First-principles data

## aqueous equilibrium [WO4]²⁻ + C2H4O2 + H2O ⇌ [WO2(C2H3O2)(OH)3]²⁻, ligand, in any protonation state: acetate
DLPNO-CCSD(T)/CBS//B3LYP-D4 plus ωB97M-V/SMD solvation with no outer waters results
remark: not checked against measurements, and ωB97M-V/SMD's mean absolute error on binding constants is 8.1 log units
log K at 25 °C: -4.5

## ligand-exchange equilibrium [SiO(OH)3]⁻ + C2H2O4 ⇌ [Si(C2O4)(OH)3]⁻ + H2O in water, ligand, in any protonation state: oxalate
PBE0-D3(BJ)/SMD//B3LYP-D4 with no outer waters results
remark: not checked against measurements, and ωB97M-V/SMD's mean absolute error on binding constants is 8.1 log units
log K at 25 °C: 12.4

## formation of [VO2(H3PO4)(H2O)3]⁺ from [VO2(H2O)4]⁺ and H3PO4 in aqueous solution with release of H2O, ligand, in any protonation state: phosphate
ωB97M-V/SMD//B3LYP-D4 with 12 explicit outer waters plus a DLPNO-CCSD(T) correction found without them results
remark: not checked against measurements, and ωB97M-V/SMD's mean absolute error on binding constants is 1.8 log units; a species often fell apart among outer waters
log K at 25 °C: -4.5

## reaction [Ti(OH)4(H2O)2] + C3H6O3 ⇌ [Ti(C3H4O3)(OH)2(H2O)2] + 2 H2O in aqueous solution, ligand, in any protonation state: L-lactate
LC-ωPBE-D3(BJ)/SMD//B3LYP-D4 with no outer waters results
remark: not checked against measurements, and ωB97M-V/SMD's mean absolute error on binding constants is 8.1 log units
log K at 25 °C: 9.8

## [Sn(HO2)(OH)5]²⁻(aq) + H2O2(aq) ⇌ [Sn(HO2)2(OH)4]²⁻(aq) + H2O, ligand, in any protonation state: peroxide
DLPNO-CCSD(T)/CBS//B3LYP-D4 plus ωB97M-V/SMD solvation with no outer waters results
remark: not checked against measurements, and ωB97M-V/SMD's mean absolute error on binding constants is 8.1 log units
log K at 25 °C: 2.2

## [Hf(OH)6]²⁻(aq) + H2O2(aq) ⇌ [Hf(O2)(OH)4(H2O)]²⁻(aq) + H2O, ligand, in any protonation state: peroxide
DLPNO-CCSD(T)/CBS//B3LYP-D4 plus ωB97M-V/SMD solvation with no outer waters results
remark: not checked against measurements, and ωB97M-V/SMD's mean absolute error on binding constants is 8.1 log units
log K at 25 °C: 5.1

## the aqueous equilibrium [Zr(OH)4(H2O)2] + C2H5NO2 ⇌ [Zr(C2H4NO2)(OH)3(H2O)] + 2 H2O, ligand, in any protonation state: acetohydroxamate
LC-ωPBE-D3(BJ)/SMD//B3LYP-D4 with no outer waters results
remark: not checked against measurements, and ωB97M-V/SMD's mean absolute error on binding constants is 8.1 log units
log K at 25 °C: 10.1

## [TiO(H2O)5]²⁺(aq) + H3PO4(aq) ⇌ [TiO(H3PO4)(H2O)4]²⁺(aq) + H2O, ligand, in any protonation state: phosphate
PBE0-D3(BJ)/SMD//B3LYP-D4 with no outer waters results
remark: not checked against measurements, and ωB97M-V/SMD's mean absolute error on binding constants is 8.1 log units
log K at 25 °C: 1.0

## ligand-exchange equilibrium [VO(O2)2(H2O)]⁻ + H2O2 ⇌ [VO(H2O2)(O2)2]⁻ + H2O in water, ligand, in any protonation state: peroxide
r²SCAN-D4/SMD//B3LYP-D4 with 12 explicit outer waters results
remark: not checked against measurements, and ωB97M-V/SMD's mean absolute error on binding constants is 1.8 log units
log K at 25 °C: -2.8

## ligand substitution [Zr(OH)2(H2O)6]²⁺ + C3H4O4 ⇄ [Zr(C3H3O4)(OH)(H2O)5]²⁺ + 2 H2O in aqueous medium, ligand, in any protonation state: malonate
ωB97M-V/SMD//B3LYP-D4 with no outer waters results
remark: not checked against measurements, and ωB97M-V/SMD's mean absolute error on binding constants is 8.1 log units
log K at 25 °C: 4.4
ΔrG° at 25 °C: -25.3 kJ/mol

## the aqueous equilibrium [VOF(OH)2] + HF + H2O ⇌ [VOF2(OH)(H2O)2]
ωB97M-V/SMD//B3LYP-D4 with 12 explicit outer waters plus a DLPNO-CCSD(T) correction found without them results
remark: not checked against measurements, and ωB97M-V/SMD's mean absolute error on binding constants is 1.8 log units; a large T1 diagnostic; a species often fell apart among outer waters; a species may have a lower form
log K at 25 °C: 2.5

## the aqueous equilibrium [Ge(H3SiO4)(OH)3] + H4SiO4 ⇌ [Ge(H3SiO4)2(OH)2] + H2O, ligand, in any protonation state: silicate
PBE0-D3(BJ)/SMD//B3LYP-D4 with 12 explicit outer waters results
remark: not checked against measurements, and ωB97M-V/SMD's mean absolute error on binding constants is 1.8 log units
log K at 25 °C: -2.3

## aqueous equilibrium [SiF4(OH)]⁻ + HF ⇌ [SiF5(H2O)]⁻
ωB97M-V/C-PCM//B3LYP-D4 with no outer waters results
remark: not checked against measurements, and ωB97M-V/SMD's mean absolute error on binding constants is 8.1 log units
log K at 25 °C: 3.7

## aqueous equilibrium [MoO2(OH)2(H2O)] + Cl⁻ + H⁺ ⇌ [MoO2Cl(OH)(H2O)2]
ωB97M-V/SMD//B3LYP-D4 with no outer waters and a literature proton hydration energy results
remark: not checked against measurements, and ωB97M-V/SMD's mean absolute error on binding constants is 8.1 log units
log K at 25 °C: 2.8
ΔrG° at 25 °C: -15.9 kJ/mol

## the aqueous equilibrium [SiO2(OH)2]²⁻ + C3H6O3 ⇌ [SiO(C3H4O3)(OH)2]²⁻ + H2O, ligand, in any protonation state: L-lactate
r²SCAN-D4/SMD//B3LYP-D4 with 12 explicit outer waters results
remark: not checked against measurements, and ωB97M-V/SMD's mean absolute error on binding constants is 1.8 log units
log K at 25 °C: 4.2

## the aqueous equilibrium [MoO2(PO4)(OH)(H2O)]²⁻ + H3PO4 ⇌ [MoO2(HPO4)(H2PO4)(OH)(H2O)]²⁻, ligand, in any protonation state: phosphate
ωB97M-V/SMD//B3LYP-D4 with 12 explicit outer waters results
remark: not checked against measurements, and ωB97M-V/SMD's mean absolute error on binding constants is 1.8 log units
log K at 25 °C: 4.4
ΔrG° at 25 °C: -25.0 kJ/mol